Simulation summary

| Compound | Symmetry | Case | Method | Defect formation enthalpy ΔHf [eV] |
|---|---|---|---|---|
| zirconium titanium silicide (ZrTiSi₂) | No. 11 | neutral Ti vacancy (V(Ti)), 32-atom host supercell, chemical potentials taken from the elemental phases | PET-MAD-S 1.6 (machine-learned potential) | 3.16 |
| TiTaAl6 | P4/mmm | neutral Al vacancy (next to 8 Al and 4 Ta), 32-atom cell, from the pure elements | PET-MAD-S 1.6 (machine-learned potential) | 2.19 |
| nickel phosphide (Ni₂P) | No. 157 | neutral Ni vacancy (V(Ni)) (11-fold site), P-rich case, periodic cell with 27 atoms | PET-OMAD-S (machine-learned potential) | -0.20 |
| alpha-INTi | No. 59 | neutral N vacancy (V(N)), 24-atom host supercell, chemical potentials taken from the elemental phases | PBE+D3(BJ) | 2.34 |